Simulation summary

| formula | system | theory | remark | ETS − EIS, with the adsorbed reactant as initial state [eV] |
|---|---|---|---|---|
| the reaction MoO2Br* → MoOBr* + O* on Mo(111) | - | RPBE//rev-vdW-DF2 | - | 0.69 |
| splitting of surface-bound SiHF into surface-bound SiF and one hydrogen adatom on the silicon/titanium-terminated (131) face of C54 TiSi2 (a-axis shortest, c-axis longest) | - | optB88-vdW//rev-vdW-DF2 | the same calculation in rev-vdW-DF2 missed its lab check | 0.42 |
| the reaction Ru(cyclo[CCHCHCHCH])(C2H5)(CO)2* → Ru(C2H5)(CO)2* + cyclo[CCHCHCHCH]* on Ru(10-15) | - | RPBE//rev-vdW-DF2 | the top lies below the separated reactants or products | -0.02 |
| reaction Al(CH3CH(CH2)CH3)(Cp)* → Al(CH3CH(CH2)CH3)* + (Cp)* on Al-terminated Al3Ta(110) | - | RPBE//rev-vdW-DF2 | - | 0.53 |
| reaction Al(CH3)(Cp)* → Al(CH3)* + (Cp)* on Al/Ir-terminated IrAl(110) | - | rev-vdW-DF2 | this method missed its lab check | 0.42 |
| reaction Cu(acac)2* → Cu(acac)* + acac* on Al-terminated θ-CuAl2(001) precovered with 1.6 acac per nm² | 1.83 nm² cell, acac: acetylacetonate | RPBE//rev-vdW-DF2 | the surface itself rearranges; the layer rearranges into a higher form than its reference, and a lower one may exist; it may split as it lands; the barrier may be far too high, as the path may not begin at the reactant's lowest pose; the saddle has no imaginary mode on a rigid slab | 0.84 |
| TiH(NH2)Cl* dissociation to Ti(NH2)Cl* + H* on the TiN(100) surface exposing both N and Ti | - | optB88-vdW//rev-vdW-DF2 | the same calculation in rev-vdW-DF2 missed its lab check | 1.21 |
| SiHI_ad → SiI_ad + H_ad on IrSi (011) (Si-terminated, axes b < a < c) | - | RPBE//rev-vdW-DF2 | the saddle has no imaginary mode on a rigid slab | 0.38 |